Calculated properties

Crystal, Space group, System, Method, Result
NiC2N2SeS, Cm, -, HISS, largest single-site spin moment (m_max) 1.624 μB
Ce3GaO, Pm-3m, -, PBEsol+SOC, largest single-site spin moment (m_max) 0.360 μB; magnitude of the largest atomic orbital magnetic moment 0.184 μB
Ba3NiO4, R-3c, -1.2% uniaxial strain parallel to [11-20], DFT-r2SCAN, largest single-site spin moment (m_max) 1.370 μB; elastic strain energy 0.925 meV atom⁻¹; tension-positive uniaxial stress -1.363 GPa
CuAgCoBr4, I-4, +1.5% uniaxial strain along [110], DFT-HSE06, largest single-site spin moment (m_max) 2.657 μB